r2SCAN meta-GGA gives Bi substituting for Pb (next to 1 Se and 5 Te) in Pb4SeTe3 (P-1) (1 in 16) a substitution energy of 1.33 eV.
PET-OMat-S+D3(BJ) (machine-learned potential) gives Cl substituting for S (site 2 of 5) in Hf2Sn2S5Se3 (Pm) (1 in 10) a substitution energy of -0.35 eV.
r2SCAN meta-GGA predicts that the point defect Ga(Zn) in ZnBeSi₂As₄ (I4̄) (1 in 4) has a substitution energy of 1.00 eV.
DFT (PBEsol) predicts that the point defect Pt(Co) in CuCoRhIr (P3m1) (1 in 9) has a substitution energy of 0.15 eV.